## O₆SW (space group R3̄, no. 148)
DFT-PBE results
remark: doubtful: the cell and its end members may not have kept one structure
energy of mixing from WO3 and SO3 in the R-3c structure: -59.47 meV/atom

## tetragonal barium tetrafluorostannate, 2D slab, 2 layers
PET-OMat-S+D3(BJ) (machine-learned potential) results
cleavage energy: 0.3 J/m2

## AlIn3P4 (space group P-43m), neutral Al-on-P antisite, 32-atom cell, from the pure elements
SevenNet-l3i5+D3(BJ) (machine-learned potential) results
formation energy: 2.2 eV

## rock salt yttrium mononitride (space group Fm3̄m, no. 225), Vac_N×, 32-atom cell
DFT-PBE results
computed widest gap near the Fermi level: 0.319 eV
computed gap between filled and empty levels: 0.000 eV
measured: undoped YN (Fm-3m): band gap 1.5 eV

## ordered Ge₀.₅Si₀.₅O₂ (space group P2₁, no. 4), (100) facet, 13.2 Å film
HSE06@PBE results
electron affinity: 5.4 eV

## ordered Ge₀.₅Sn₀.₂₅Si₀.₂₅O₂ (space group Pmmm, no. 47)
DFT-r2SCAN results
computed band gap: 2.2 eV

## Al₅Ni (space group P2/m, no. 10), (001) facet, 19.7 Å film
DFT-PBEsol results
remark: doubtful: the cells may differ in a second way, such as a distortion that only some of them made, so their differences needn't come from the stated change
density of states within about 0.2 eV of the Fermi level: 0.391 states/eV per atom

## AuCuSb (space group Pmm2)
DFT-PBE results
density of states within about 0.4 eV of the Fermi level: 0.320 states/eV per atom

## B₄HfMg (space group Pmmm, no. 47), Vac_B× (site 1 of 2), 24-atom cell, from the pure elements
PW91 results
remark: doubtful: it includes the strain energy of another functional's geometry
formation energy: 2.7 eV

## Al₅Ni₂ (space group R3̄m, no. 166), (112̄0) facet, 7.0 Å film
DFT (LDA) results
work function: 4.4 eV

## titanium (Ti) (space group Fm3̄m, no. 225), (111) facet, 14.2 Å film
DFT-PBE results
density of states within about 0.2 eV of the Fermi level: 1.890 states/eV per atom

## LiMg2Ag3 (space group P-3m1)
DFT-PBE results
density: 5.894 g/cm³
mean distance to the nearest neighbour: 2.824 Å
lattice constant a: 4.641 Å
lattice constant c: 5.728 Å
mean distance from Mg to its 8 nearest neighbours: 2.854 Å
mean distance from Li to its 8 nearest neighbours: 2.841 Å

## BiSb₃Se₃Te₃ (space group Cm, no. 8), (010) facet, 6.3 Å film
DFT-PBE results
surface energy: 0.4 J/m2

## HfZrGeTiO8 (space group P2)
DFT-PBE results
remark: doubtful
mean electron effective mass: 1.28 m_e

## WCrTe4 (space group P-6m2)
rev-vdW-DF2 results
density of states within about 0.4 eV of the Fermi level: 0.405 states/eV per atom
spin polarisation near the Fermi level: 39.12 %
largest spin moment on one atom: 2.288 μB

## B₂NP (space group R3m, no. 160), (112̄0) facet, 8.7 Å film
HSE03 results
ionization energy: 5.1 eV

## SSb₂SeTe (space group R3m, no. 160)
MACE-MPA-0+D3(BJ) (machine-learned potential) results
remark: without LO-TO splitting
highest zone-center phonon frequency: 236 cm-1

## Al₂Ge₂La (space group P3̄m1, no. 164)
DFT-r2SCAN results
remark: doubtful: it includes the strain energy of another functional's geometry
formation energy: -0.5 eV/atom

## Ag5CuSn2 (space group P21/m), Bi substituting for Sn (next to 11 Ag and 1 Cu), 25% Bi
BLYP results
density of states within about 0.4 eV of the Fermi level: 0.255 states/eV per atom

## ordered Cd₀.₂₅Hg₀.₂₅Zn₀.₅S (space group P3m1, no. 156)
DFT-PBEsol results
lattice constant a: 3.939 Å
lattice constant c: 13.09 Å
density: 5.401 g/cm³
mean distance to the nearest neighbour: 2.374 Å
shortest distance between two atoms: 2.311 Å

## VTiCN (space group R3m), Sn substituting for Ti, 14.3% Sn
DFT-PBE results
density of states within about 0.4 eV of the Fermi level: 0.451 states/eV per atom

## D022 tantalum trialuminide
RPBE results
remark: doubtful: it includes the strain energy of another functional's geometry
formation energy: -0.3 eV/atom
measured: formation enthalpy -26.1 kcal/mol (298 K)

## O₆PbSrTi₂ (space group P4mm, no. 99)
DFT-HSE06 results
computed widest gap near the Fermi level: 3.229 eV
computed gap between filled and empty levels: 3.229 eV
measured: Pb0.5Sr0.5TiO3 (alloy): optical gap 3.55 eV (film)

## AuGa, (001)-oriented film, about 9 Å thick
DFT-PBEsol results
remark: doubtful
density of states within about 0.2 eV of the Fermi level: 0.382 states/eV per atom